First-principles data

r2SCAN run on Ga-Zn-O in the amorphous phase (Ga:Zn at. ratio 1:2), O atom (bonded to 3 Ga and 1 Zn; 3.72 Å from the defect) at interstitial H (charge +1; as a hydroxyl; nearest metals Ga at 2.4 Å, Zn at 2.4 Å, Zn at 2.5 Å, Zn at 2.9 Å and Zn at 3.0 Å) (remark: such values missed their lab check; a learned potential made the glass; includes a lasting rearrangement of the glass; the sign means little, as η is near 1) finished: C_Q(¹⁷O) = -3.17 MHz, asymmetry ηQ of the quadrupole coupling tensor = 0.96
HSE06+rVV10 on r2SCAN+rVV10 geometries run on single V atom on unsupported graphene with a six-carbon hole (one ring) functionalized with F, one per rim atom on all 6 rim atoms (remark: the same calculation in r2SCAN+rVV10 missed its lab check) finished: energy at the penetration transition state, referenced to the free atom = -0.84 eV, ΔETS for passing through the sheet (ref. adatom on pristine sheet) = -0.08 eV
binary-encounter-Bethe (BEB) theory on G0W0 levels//ωB97X-D3(BJ) run on gaseous SnMe3(O2CH), name: (formato)trimethyltin (remark: this method missed its lab check) finished: total electron ionization (EI) cross-section maximum = 18.6 Å²
r2SCAN+rVV10 run on polar o-phase (Pca21) Hf0.5Zr0.5O2 (001) film with 6 layers of metal ions and vacuum on both sides, polar axis ∥ c, Hf–Zr alternating planes, 1×2 cell, 2(OH⁻ on +P face + H⁺ on −P face), 2 Lu on Hf and 1 V_O per 53 Å² cell, dopants at the −P surface, in its outermost cation layer (remark: not checked against measurements) finished: ΔE_sol for host + bixbyite Lu2O3 → Lu-doped host + monoclinic HfO2 = -0.279 eV per Lu
G0W0@ωB97X-D3(BJ)//ωB97X-D3(BJ) run on gaseous GeF4(NCMe), name: (acetonitrile)tetrafluorogermanium (remark: not checked against measurements) finished: IE of occupied level 11, numbered from the top with degenerate levels merged = 20.1 eV, IE of occupied level 12, numbered from the top with degenerate levels merged = 26.3 eV, IE of occupied level 13, numbered from the top with degenerate levels merged = 30.2 eV, IE of occupied level 14, numbered from the top with degenerate levels merged = 36.3 eV, IE of occupied level 15, numbered from the top with degenerate levels merged = 37.2 eV
TASK run on near-interface N vacancy in Al2SiO5/GaN(0001), 1.5 Å deep in GaN, interface 1, Ga-face (0001) GaN/Al2SiO5 (remark: one site in one model; one charge is only metastable; the same calculation in HSE06 missed its lab check) finished: -1/-2 CTL relative to the GaN VBM = 4.16 eV, -2/-3 CTL relative to the GaN VBM = 3.96 eV
r2SCAN+rVV10 run on Ru(0001) with a (2×2) O adlayer at quarter-monolayer coverage in hcp hollows, band of the wag of CH2 bonded to C and Ru (mixed with the bend of CH bonded to two C and Pt; one mode per cell) at the reacting site after the step Pt(MeCp)Me3 → C9H15Pt* + H* (Pt(MeCp)Me3 dissociates at a C-H bond of the ring's methyl), 1.0 nm² supercell (remark: not checked against measurements; the product may have lower forms) finished: absolute IR intensity A per cell (E-field perpendicular to the surface) = 1.9 km/mol
r2SCAN run on amorphous multicomponent oxide with In, Ga and Zn cations in a mole ratio of 2:3:1, O atom (bonded to 1 In and 2 Ga; 3.84 Å from the defect) at an O vacancy (charge +2; the missing O was bonded to 1 In and 2 Ga; nearest metals Ga at 2.2 Å, In at 2.2 Å, Ga at 2.8 Å, Zn at 3.0 Å and In at 3.1 Å) (remark: not checked against measurements; a learned potential made the glass; without the cell's charged background, about 0.2 eV higher per unit of positive charge; with the core hole its sign may differ) finished: initial-state contribution to the O 1s binding energy shift from the average over O atoms in the defect-free film = -0.26 eV, initial-state O 1s core-level binding energy shift relative to the same atom in the defect-free structure = -0.11 eV
LDA run on Pca2₁ HfO2 with Sc on 6.25% and Mo on 3.12% of the cation sites, at zero stress, one Hf29Sc2MoO64 SQS realization, spatially uniform switching, roles of polar and spacer layers exchanged (remark: not checked against measurements) finished: E_reversed − E_initial (dopants fixed in place) = 1.3 meV per formula unit, switched charge density along c divided by two (Ps) = 56.9 μC/cm²
ωB97M-V//r2SCAN+rVV10 run on fivefold-coordinated site on GaF3(01-12), reaction Ga* + 3 F* + 3 H2(g) → Ga vacancy + GaH3(g) + 3 HF(g) at a top Ga atom (originally bonded to 5 F), surface unit cell of 2.01 nm² (remark: r2SCAN+rVV10 missed its lab check on which materials etch) finished: ΔE_overall per atom removed = 6.20 eV
PBEsol on rescaled r2SCAN geometries run on PdSi [Pnma], free-standing (010) slab, 0.86 nm thick,, conduction along [001] at 300 K, 5 atomic planes thick (remark: not checked against measurements) finished: G_ball/W = 4.10 G₀/nm, Sharvin conductance per unit area = 0.370 ×10¹⁵ S/m², Sharvin conductance per unit area relative to the bulk value = 0.799, CRTA conductivity divided by the bulk value at identical τ = 0.429
HSE06 run on HfZrO4 [Pc], Al on Zr's site next to W on Hf's site, polar orthorhombic phase, Hf and Zr in alternate (001) planes, charge -3, spin 1, about C1 symmetry, nucleus: Zr with 7 O at 2.06 to 2.45 Å and 1 W at 2.77 Å, 2.77 Å from the atom with the most spin (remark: hardly checked against measurements for such a metal; the isotropic part is numerically unsure by about 3 MHz; the isotropic part lacks core polarization) finished: smallest-magnitude principal value of the ⁹¹Zr hyperfine tensor = -0.24 MHz, ⁹¹Zr hyperfine interaction tensor eigenvalue of second-largest magnitude = 2.46 MHz, largest-magnitude principal value of the ⁹¹Zr hyperfine tensor = 6.47 MHz
PBEsol run on (2×1) reconstruction of clean Si(001), band of the bend of SiH bonded to three Si (2 modes per cell) at the reacting site after the step SiH3Cl(g) → SiH2Cl* + H* (at neighbouring atoms of two dimers in one row (bare Si and bare Ge)), 2.4 nm² supercell (remark: the product may have lower forms) finished: harmonic vibrational frequency (intensity-weighted average) = 585 1/cm
r2SCAN+rVV10 run on α-cristobalite SiO2(101) surface with 4.9 single silanol groups per nm², band of the torsion of OH bonded to Si (mixed with the rock of CH3 bonded to C; the higher in wavenumber of 2 such; one mode per cell) at the reacting site after the step O-H* + SiMe3(NEt2) → O-SiMe2(NEt2)* + CH4, 1.6 nm² supercell (remark: such values missed their lab check in r2SCAN+rVV10; the product may have lower forms) finished: wave number (harmonic) = 1034 1/cm
r2SCAN run on alpha-Al2O3 [R-3c], nearest-neighbor La_Al–O_i pair, charge 0, atom: O with 3 Al at 1.83 to 1.96 Å and 1 La at 2.51 Å, 2.5 Å from the defect finished: ground-state Bader charge of O = -1.62 e, defect-induced change in the Bader charge on oxygen = 0.05 e
DD-r2SCAN run on rutile GeO2 [P4_2/mnm], vanadium substituting for Ge, lowest-energy structure taken separately for each charge (remark: not checked against measurements) finished: (0/−) defect level above the top of the valence band = 3.11 eV, linear pressure coefficient of ε(0/-1) − E_VBM = 20 meV/GPa, pressure derivative of the (0/-1) level depth below the conduction-band minimum = 32 meV/GPa
r2SCAN run on β-Ga2O3, nearest-neighbor Li_Ga–Si_Ga pair, charge +1, at a 4-fold site of Ga, C1 symmetry, local vibrational mode: the 2nd highest of 3, mainly a stretch of O-Si (remark: its lab check passed, but had no case like this; may lie within the host's longitudinal optical band) finished: wave number within the harmonic approximation = 855 1/cm, harmonic frequency with the defect's ²⁸Si replaced by ³⁰Si = 847 1/cm, ω_harm (¹⁶O→¹⁸O, one O at 1.66 Å from defect Si) = 839 1/cm
r2SCAN-D4/SMD//B3LYP-D4 run on cleavage of the Si–O bond in Si(CH3)F2-OSiH3, a molecular model of low-k organosilicate glass, by aqueous H3PO4, explicit solvation by 3 further H2O, 1 mol dm⁻³ etchant, by an associative mechanism (remark: this method missed its lab check) finished: ΔG‡(25 °C, largest rise from reactants or any earlier minimum) = 57.7 kJ/mol, log10 of the Eyring rate constant per bond (s⁻¹) at 25 °C and 1 M etchant = 2.7
binary-encounter-Bethe (BEB) theory on G0W0 levels//ωB97X-D3(BJ) run on gaseous Cr(OAc)3, name: tris(acetato)chromium (remark: not checked against measurements) finished: total electron ionization (EI) cross-section maximum = 26.8 Å², electron energy at the peak of the ionisation cross section = 90 eV
r2SCAN+rVV10 run on polar orthorhombic (Pca21) HfO2 with uncompensated vacancies on 1.56% of the O sites, clamped to the polar phase's (001) plane at 0% biaxial strain, in its own lowest orientation, Hf32O63 cell finished: average QTAIM atomic charge of Hf = 2.69 e, average QTAIM atomic charge of O = -1.37 e
r2SCAN run on TiB2 [P6/mmm], La migration by the vacancy mechanism, on Ti's site, paired with a vacancy of Ti (remark: not checked against measurements; may not be converged with the cell's size) finished: solute–vacancy binding energy (positive = attractive) = 0.37 eV
rev-vdW-DF2 run on (111) face of bare silver, ordered monolayer of the phosphonic acid C10H6F17O3P (R-PO(OH)2 → RPO3* + H2, R = 1H,1H,2H,2H-perfluorodecyl), 3.47 molecules/nm², 1 per cell (remark: this kind of calculation missed its lab check) finished: monolayer thickness d between the uppermost atoms of the uncoated substrate and of the molecules, neglecting H = 15.6 angstrom
PBE0-D3(BJ)//ωB97X-D3(BJ) run on the gas-phase dissociative electron attachment e⁻ + SbCl3(NMe3) → SbCl2(NMe3)⁻ + Cl (remark: not checked against measurements) finished: reaction threshold energy from thermochemistry at 0 K = 1.92 eV
r2SCAN run on Sb [R-3m], cleavage along the (01-12) plane, A7 structure, cleaved between atomic layers separated by 2.92 Å (remark: not checked against measurements; may depend on the slab's thickness) finished: relaxed work of separation W_sep in the 1×1 surface cell (both surfaces combined) = 0.599 J/m^2